Calculated properties

| Compound | Space group | Theory | Result | expt. |
|---|---|---|---|---|
| La2Hg2Cd12Zn3 | R-3m | a learned potential, at 300 K with vibrations, on a structure that the potential relaxed and DFT didn't | V(300 K) from an ML potential including phonons 21.45 Å³/atom | - |
| CaMg2As2 | P-3m1 | r2SCAN meta-GGA | DOS effective mass of electrons mde 1.62 m_e; lightest principal electron mass 0.29 m_e; maximum directional electron effective mass 2.35 m_e; splitting between the lowest and next conduction bands at the conduction band minimum 2.06 eV; hole DOS mass 0.56 m_e; lowest hole effective mass in any crystal direction 0.20 m_e | - |
| PbSc2Zr2O6 | I4/mmm | r2SCAN, for the best-conducting or the mean polarisation | Epl of the lowest plasmon mode (best-conducting or average polarization) 13.65 eV | - |
| Nb2Se | P4/nmm | anisotropic Eliashberg theory in PBEsol | superconducting transition temperature from anisotropic Eliashberg theory 4.0 K | - |
| CaAs3 | C2/m | r2SCAN meta-GGA | mass per unit volume 4.70 g/cm³; E_compound − E_competing phases -25 meV/atom; cohesive energy (E_coh) 3.35 eV/atom; D(EF) 0.05 per eV per atom | CaAs3 (CaP3 type, P-1): density = 4.78 g/cm³ (X-ray density, X-ray diffraction) |
| Mn3GeTe4 | R-3m | r2SCAN+rVV10 | total magnetic moment per atom 0.00 Bohr magnetons per atom | - |
| Sn2OS | P4/nmm | r2SCAN+rVV10 | formation energy -0.91 eV/atom | - |
| Pt2Al3 | P-3m1 | PBEsol, harmonic | lowest non-acoustic phonon frequency at Γ using the PBEsol functional (negative values denote imaginary modes) 111 1/cm; GGA-PBEsol frequency of the top Gamma-point phonon excluding the LO shift 356 1/cm; lowest cell-doubling zone-boundary phonon frequency from PBEsol (imaginary frequencies given as negative) 64 1/cm; most negative imaginary-mode wavenumber calculated with the PBEsol functional (0 if none) 0 1/cm; ω_max (PBEsol phonons) 400 1/cm; average phonon wavenumber in GGA-PBEsol 210 1/cm | - |